cubic diamond (carbon), sodium at a substitutional site, net spin 0 μB at charge +1 and 1 μB at charge 0, in a metastable form at charge 0 by HISS (remark: the spin is unsure; may be a broken-symmetry spin state; such values missed their lab check) -> emission width at 0 K (electron capture at charge +1) 0.10 eV, emission width at 0 K (hole capture at charge 0) 0.24 eV
baddeleyite (zirconium dioxide), titanium-for-zirconium substitution, net spin 0 μB at charge 0 and 1 μB at charge -1 by hybrid DFT (HSE06) (remark: the host also self-traps holes; such values missed their lab check) -> emission width at 0 K (hole capture at charge -1) 0.56 eV